{"compound": "InGaZnO4 (amorphous, low density, 5.24 g/cm³)", "system": "In atom (bonded to 5 O at 2.08 to 2.21 Å), quenched structure 4, no defects", "method": "HSE06 on r²SCAN geometries", "remark": "such values missed their lab check, which had only other elements; a learned potential made the glass", "quadrupole coupling C_Q of ¹¹⁵In [MHz]": 306}
{"compound": "the reaction SiCl3F* → SiCl2F* + Cl* on Si-terminated C49-TiSi2(021) (axes a < c < b)", "method": "harmonic transition-state theory on RPBE//rev-vdW-DF2", "remark": "the saddle is mainly another motion than the bond's breaking", "log10 of the backward rate constant in s⁻¹ (300 °C, per site at unit coverages)": -0.8, "log10 of the reaction probability per collision from the gas (300 °C)": -13.6}
{"compound": "single Ag adatom on hydroxylated α-Al2O3(0001), with 15.3 bridging OH per nm²", "system": "unreacted with the surface", "method": "DFT (PBEsol)", "remark": "the same calculation in r2SCAN+rVV10 missed its lab check", "binding energy against the free atom (positive if bound) [eV]": 0.45}
{"compound": "gaseous TaF", "system": "name: tantalum monofluoride", "method": "binary-encounter-Bethe (BEB) theory on Hartree-Fock orbitals with an ωB97M-V threshold", "remark": "not checked against measurements; its ionization threshold is unsure; Hartree-Fock's electronic state may differ from DFT's", "electron-impact ionization rate coefficient (Maxwellian electrons, kT = 2 eV) [m³/s]": 7.3e-16, "electron-impact ionization rate coefficient (Maxwellian electrons, kT = 3 eV) [m³/s]": 3.9e-15, "electron-impact ionization rate coefficient (Maxwellian electrons, kT = 5 eV) [m³/s]": 1.7e-14, "electron-impact ionization rate coefficient (Maxwellian electrons, kT = 10 eV) [m³/s]": 6.2e-14}
{"compound": "Ti-substituted HfO2 with the tetragonal P42/nmc structure and an Ti cation fraction of 6.25%", "system": "on a (111) polar-phase template at -3% epitaxial strain, in its own energetically favored orientation, one Hf30Ti2O64 quasirandom configuration", "method": "DFT (PBEsol)", "remark": "not checked against measurements; the tetragonal cell is distorted, and is tetragonal only on average", "mean optical permittivity": 5.09}
{"compound": "clean NiAl(110) with adsorbed HfCl4", "system": "adsorbed as the whole molecule, 1.08 per square nanometre", "method": "vdW-DF2", "remark": "the same calculation in r2SCAN+rVV10 missed its lab check", "adsorption energy (negative if bound) [eV]": -0.61}
{"compound": "zincblende aluminum phosphide", "space_group": "F-43m", "system": "aluminum-site tantalum", "method": "r²SCAN with HSE06 band edges", "remark": "spin-orbit coupling matters here, and is left out; less sure for a partly filled d or f shell", "transition level above valence band (+2/+1) [eV]": 0.80, "transition level below conduction band (+2/+1) [eV]": 1.48, "transition level above valence band (+1/0) [eV]": 1.38, "transition level below conduction band (+1/0) [eV]": 0.90}
{"compound": "wet-etch step in which aqueous OH⁻ breaks the Si-H bond of SiGeSn (modeled as the cluster Si(SiH3)(SnH3)(OH)-H)", "system": "3 extra explicit H2O, [etchant] = 1 M, associative pathway", "method": "ωB97M-V/SMD//B3LYP-D4", "remark": "this method missed its lab check", "electronic energy of the reactant complex relative to the separated reactants [kJ/mol]": -81.6, "electronic energy of the first transition state relative to the separated reactants (Si-O forms) [kJ/mol]": -42.9, "electronic energy of the first intermediate relative to the separated reactants (adduct) [kJ/mol]": -65.5, "electronic energy of the second transition state relative to the separated reactants (Si-H breaks) [kJ/mol]": -23.9, "electronic energy of the second intermediate relative to the separated reactants (with the bond broken and a new group on the center) [kJ/mol]": -34.2, "electronic energy of the third transition state relative to the separated reactants (H transfer) [kJ/mol]": -34.1}